Computed values

HSE06 predicts that interstitial Co in amorphous Zn20Sn20O60 (at.%) (site average) (remark: this method failed its lab check; a learned potential made the glass) has an effective correlation energy U (charge +3) of 1.03 eV. HSE06 gives interstitial Ag in amorphous Ga40O60 (at.%) (site average) (remark: this method failed its lab check; a learned potential made the glass; only 2 of 6 sites gave a value) an effective correlation energy U (charge +2) of 0.40 eV. HSE06 predicts that interstitial C in amorphous N57.14Si42.86 (site average) (remark: this method failed its lab check in oxides; a learned potential made the glass; only 1 of 6 sites gave a value) has an effective correlation energy U (charge +2) of 2.79 eV. HSE06 gives interstitial Ag in amorphous Ta28.57O71.43 (at.%) (site average) (remark: this method failed its lab check; a learned potential made the glass; only 2 of 6 sites gave a value) an effective correlation energy U (charge +1) of 3.71 eV and an effective correlation energy U (charge 0) of -0.64 eV.